Simulation summary

## Ca3ZrSe4 (P3m1)
r2SCAN+rVV10 results
magnetization M: 0.00 μB/atom

## Cu2TlAs (I-42d)
r2SCAN+rVV10 results
magnetization M: 0.00 μB/atom

## NiZrWN4 (P-1)
r2SCAN meta-GGA results
magnetization M: 0.00 μB/atom

## Ba5CAs2 (I41/a)
r2SCAN meta-GGA results
remark: the magnetic order is undecided
magnetization M: 0.03 μB/atom

## CsRbK4P2 (R-3m)
LAK results
magnetization M: 0.00 μB/atom

## Ir4OS7 (P2/m)
r2SCAN+rVV10 results
remark: the magnetic order is undecided
magnetization M: 0.03 μB/atom

## MgHfMn2 (Pmc21)
r2SCAN meta-GGA results
magnetization M: 0.00 μB/atom

## LaV3SiBi (Amm2)
r2SCAN meta-GGA results
magnetization M: 0.12 μB/atom

## KMoAsS (R3m)
r2SCAN+rVV10 results
magnetization M: 0.00 μB/atom

## WCu (P4/nmm)
r2SCAN meta-GGA results
magnetization M: 0.00 μB/atom

## CaCu6MnTc8O24 (R3)
r2SCAN+U+rVV10 results
remark: the magnetic order is undecided
magnetization M: 0.03 μB/atom

## SnIr2O6 (Pnnm)
r2SCAN+rVV10 results
magnetization M: 0.00 μB/atom

## MgAl10O16 (R3m)
r2SCAN meta-GGA results
magnetization M: 0.00 μB/atom

## BiInO3 (bismuth indate) (C2/c)
r2SCAN meta-GGA results
magnetization M: 0.00 μB/atom

## Li3FeO4 (P2/c)
r2SCAN+U results
magnetization M: 0.00 μB/atom

## Ba2TiSiP4 (P-4m2)
r2SCAN meta-GGA results
magnetization M: 0.00 μB/atom

## BF3 (boron trifluoride) (P212121)
r2SCAN+rVV10 results
magnetization M: 0.00 μB/atom

## CsFeSiO4 (C2)
r2SCAN meta-GGA results
magnetization M: 0.00 μB/atom

## CaSn(CO3)2 (P21212)
r2SCAN meta-GGA results
magnetization M: 0.00 μB/atom

## MoAl4C3 (R-3m)
r2SCAN meta-GGA results
magnetization M: 0.00 μB/atom

## ScPS4 (P21/c)
r2SCAN meta-GGA results
magnetization M: 0.00 μB/atom

## Ag2SiO5 (P-1)
r2SCAN meta-GGA results
magnetization M: 0.00 μB/atom

## Sr3WTe5 (P-1)
r2SCAN meta-GGA results
magnetization M: 0.00 μB/atom

## Fr4SnTe4 (P-43n)
r2SCAN+rVV10 results
magnetization M: 0.00 μB/atom